Crystal	Symmetry	Case	Theory	Average DOS within approximately ±0.2 eV of the Fermi level [states/eV per atom]
Pd$_2$In	P6$_3$/mmc, No. 194	at 6 GPa	SCAN	0.330
Ti$_4$AlN$_5$	C2/m, No. 12	-	GGA-PBE	0.318